Calculated properties

| crystal | space group | system | theory | remark | result |
|---|---|---|---|---|---|
| excess helium atom in a-TiN | - | mean over cells, no tunneling | PBEsol + harmonic transition-state theory on rescaled r2SCAN geometries and vibrations | not checked against measurements; for H in metallic glasses such barriers are mostly above the measured ones; a learned potential made the glass; may be off by several orders of magnitude | log₁₀(D/m² s⁻¹) at 25 °C -41.6; log₁₀(D/m² s⁻¹) at 100 °C -34.6; log₁₀(D/m² s⁻¹) at 400 °C -22.2 |
| ZrC | Fm-3m | B migration by the interstitial mechanism | r2SCAN+rVV10 + harmonic transition-state theory on rescaled r2SCAN geometries and vibrations | not checked against measurements; most of the impurity would be trapped at vacancies, so a measured diffusivity would be lower | log₁₀ D (D in m²/s) at 100 °C -12.6; log₁₀ D (D in m²/s) at 400 °C -10.1; log₁₀ D (D in m²/s) at 800 °C -8.9; activation energy for diffusion from the Arrhenius slope at 400 °C 0.42 eV; base-10 logarithm of the Arrhenius prefactor for diffusion in m²/s at 400 °C -6.9 |
| Ti2AlN | P63/mmc | F migration by the interstitial mechanism, in the fastest direction, within the (001) plane | r2SCAN+rVV10 + harmonic transition-state theory on rescaled r2SCAN geometries and vibrations | not checked against measurements; one saddle of the network is mostly a move of host atoms, with an assumed prefactor | log₁₀ D (D in m²/s) at 100 °C -22.5; log₁₀ D (D in m²/s) at 400 °C -15.2; log₁₀ D (D in m²/s) at 800 °C -11.8; activation energy for diffusion from the Arrhenius slope at 400 °C 1.22 eV; base-10 logarithm of the Arrhenius prefactor for diffusion in m²/s at 400 °C -6.1 |
| CoSi2 | Fm-3m, cubic | interstitial F diffusion | RPBE + harmonic transition-state theory on rescaled r2SCAN geometries and vibrations | not checked against measurements; reaching this path from the most stable site may cost more | log₁₀ D (D in m²/s) at 100 °C -26.3; log₁₀ D (D in m²/s) at 400 °C -17.9; log₁₀ D (D in m²/s) at 800 °C -14.0; activation energy for diffusion from the Arrhenius slope at 400 °C 1.39 eV; base-10 logarithm of the Arrhenius prefactor for diffusion in m²/s at 400 °C -7.5 |
| VN | P-6m2, hexagonal | interstitial F diffusion, on the way F takes a site of N and pushes that atom out, in the slowest direction, nearly isotropic | RPBE + harmonic transition-state theory on rescaled r2SCAN geometries and vibrations | not checked against measurements; a lower path may have been missed; most of the impurity would be trapped at vacancies, so a measured diffusivity would be lower | log₁₀ D (D in m²/s) at 100 °C -53.4; log₁₀ D (D in m²/s) at 400 °C -32.1; log₁₀ D (D in m²/s) at 800 °C -22.2; activation energy for diffusion from the Arrhenius slope at 400 °C 3.55 eV; base-10 logarithm of the Arrhenius prefactor for diffusion in m²/s at 400 °C -5.5 |
| WC | P-6m2 | Br migration by the interstitial mechanism, at rest Br takes a site of C and pushes that atom out, in the fastest direction, within the (001) plane | r2SCAN + harmonic transition-state theory | not checked against measurements; the small cell strains the interstitial, raising its energy; the small cell strains the saddle, raising its energy; one saddle of the network is mostly a move of host atoms, with an assumed prefactor; a lower path may have been missed; most of the impurity would be trapped at vacancies, so a measured diffusivity would be lower | log₁₀ D (D in m²/s) at 100 °C -93.7; log₁₀ D (D in m²/s) at 400 °C -55.0; log₁₀ D (D in m²/s) at 800 °C -37.1; activation energy for diffusion from the Arrhenius slope at 400 °C 6.42 eV; base-10 logarithm of the Arrhenius prefactor for diffusion in m²/s at 400 °C -7.0 |
| RuO2 | P4_2/mnm, tetragonal | interstitial Cl diffusion, at rest Cl takes a site of O and pushes that atom out, in the slowest direction, within the (001) plane | RPBE + harmonic transition-state theory on rescaled r2SCAN geometries and vibrations | not checked against measurements; run without spin, though r2SCAN would give the crystal moments; one saddle of the network is mostly a move of host atoms, with an assumed prefactor; an unconverged hop may be higher; most of the impurity would be trapped at vacancies, so a measured diffusivity would be lower; reaching this path from the most stable site may cost more | log₁₀ D (D in m²/s) at 100 °C -21.9; log₁₀ D (D in m²/s) at 400 °C -15.6; log₁₀ D (D in m²/s) at 800 °C -12.6; activation energy for diffusion from the Arrhenius slope at 400 °C 1.05 eV; base-10 logarithm of the Arrhenius prefactor for diffusion in m²/s at 400 °C -7.7 |
| excess boron atom in a-Ta4N5 | - | mean over cells, no tunneling | RPBE + harmonic transition-state theory on rescaled r2SCAN geometries and vibrations | not checked against measurements; a most stable site has a host atom moved to another place, and a lower one may have been missed; the chain of hops may not join up in DFT; for H in metallic glasses such barriers are mostly above the measured ones; a learned potential made the glass; may be off by several orders of magnitude | log₁₀(D/m² s⁻¹) at 25 °C -53.1; log₁₀(D/m² s⁻¹) at 100 °C -43.7; log₁₀(D/m² s⁻¹) at 400 °C -27.1 |
| Ru2Al3 | I4/mmm | He migration by the interstitial mechanism, in the fastest direction, within the (001) plane | RPBE + harmonic transition-state theory on rescaled r2SCAN geometries and vibrations | not checked against measurements; most of the impurity would be trapped at vacancies, so a measured diffusivity would be lower; reaching this path from the most stable site may cost more | log₁₀ D (D in m²/s) at 100 °C -10.9; log₁₀ D (D in m²/s) at 400 °C -8.8; log₁₀ D (D in m²/s) at 800 °C -7.9; activation energy for diffusion from the Arrhenius slope at 400 °C 0.34 eV; base-10 logarithm of the Arrhenius prefactor for diffusion in m²/s at 400 °C -6.3 |
| Pd | Fm-3m | Br migration by the interstitial mechanism | r2SCAN + harmonic transition-state theory | not checked against measurements; run without spin, though r2SCAN would give the crystal moments; the small cell strains the interstitial, raising its energy; the small cell strains the saddle, raising its energy; the barrier differs much at the rougher settings that chose the path; most of the impurity would be trapped at vacancies, so a measured diffusivity would be lower | log₁₀ D (D in m²/s) at 100 °C -11.6; log₁₀ D (D in m²/s) at 400 °C -9.0; log₁₀ D (D in m²/s) at 800 °C -7.8; activation energy for diffusion from the Arrhenius slope at 400 °C 0.43 eV; base-10 logarithm of the Arrhenius prefactor for diffusion in m²/s at 400 °C -5.8 |
| Hf | P6_3/mmc, hexagonal | interstitial B diffusion, in the slowest direction, along [001] | r2SCAN+rVV10 + harmonic transition-state theory on rescaled r2SCAN geometries and vibrations | the same calculation in r2SCAN missed its lab check on diffusivities | log₁₀ D (D in m²/s) at 100 °C -35.3; log₁₀ D (D in m²/s) at 400 °C -22.1; log₁₀ D (D in m²/s) at 800 °C -16.0; activation energy for diffusion from the Arrhenius slope at 400 °C 2.19 eV; base-10 logarithm of the Arrhenius prefactor for diffusion in m²/s at 400 °C -5.7 |
| IrO2 | P4_2/mnm, tetragonal | interstitial Cl diffusion, at rest Cl takes a site of O and pushes that atom out, in the slowest direction, within the (001) plane | r2SCAN + harmonic transition-state theory | not checked against measurements; one saddle of the network is mostly a move of host atoms, with an assumed prefactor; an unconverged hop may be higher; a lower path may have been missed; most of the impurity would be trapped at vacancies, so a measured diffusivity would be lower; reaching this path from the most stable site may cost more | log₁₀ D (D in m²/s) at 100 °C -21.1; log₁₀ D (D in m²/s) at 400 °C -15.2; log₁₀ D (D in m²/s) at 800 °C -12.6; activation energy for diffusion from the Arrhenius slope at 400 °C 0.96 eV; base-10 logarithm of the Arrhenius prefactor for diffusion in m²/s at 400 °C -8.0 |
| excess oxygen atom in a-Ru50Zr50 | - | mean over cells, no tunneling | PBEsol + harmonic transition-state theory on rescaled r2SCAN geometries and vibrations | not checked against measurements; a most stable site has a host atom moved to another place, and a lower one may have been missed; for H in metallic glasses such barriers are mostly above the measured ones; a learned potential made the glass; may be off by several orders of magnitude | log₁₀(D/m² s⁻¹) at 25 °C -41.6; log₁₀(D/m² s⁻¹) at 100 °C -34.6; log₁₀(D/m² s⁻¹) at 400 °C -22.2 |
| RuSi | Pm-3m, cubic | interstitial Ar diffusion, at rest Ar takes a site of Si and pushes that atom out | r2SCAN + harmonic transition-state theory | not checked against measurements; the small cell strains the interstitial, raising its energy; the small cell strains the saddle, raising its energy; most of the impurity would be trapped at vacancies, so a measured diffusivity would be lower | log₁₀ D (D in m²/s) at 100 °C -29.4; log₁₀ D (D in m²/s) at 400 °C -19.7; log₁₀ D (D in m²/s) at 800 °C -15.3; activation energy for diffusion from the Arrhenius slope at 400 °C 1.60 eV; base-10 logarithm of the Arrhenius prefactor for diffusion in m²/s at 400 °C -7.8 |
| Mo3Si | Pm-3n, cubic | interstitial C diffusion | PBEsol + harmonic transition-state theory on rescaled r2SCAN geometries and vibrations | not checked against measurements; most of the impurity would be trapped at vacancies, so a measured diffusivity would be lower | log₁₀ D (D in m²/s) at 100 °C -10.2; log₁₀ D (D in m²/s) at 400 °C -8.7; log₁₀ D (D in m²/s) at 800 °C -7.9; activation energy for diffusion from the Arrhenius slope at 400 °C 0.26 eV; base-10 logarithm of the Arrhenius prefactor for diffusion in m²/s at 400 °C -6.7 |
| NiAl | Pm-3m, cubic | interstitial I diffusion, at rest I takes a site of Al and pushes that atom out | r2SCAN + harmonic transition-state theory | not checked against measurements; the lowest interstitial has a host atom off its site, which may take a high barrier to reach; the small cell strains the interstitial, raising its energy; the small cell strains the saddle, raising its energy; one saddle of the network is mostly a move of host atoms, with an assumed prefactor; most of the impurity would be trapped at vacancies, so a measured diffusivity would be lower; reaching this path from the most stable site may cost more | log₁₀ D (D in m²/s) at 100 °C -17.1; log₁₀ D (D in m²/s) at 400 °C -13.1; log₁₀ D (D in m²/s) at 800 °C -11.3; activation energy for diffusion from the Arrhenius slope at 400 °C 0.65 eV; base-10 logarithm of the Arrhenius prefactor for diffusion in m²/s at 400 °C -8.2 |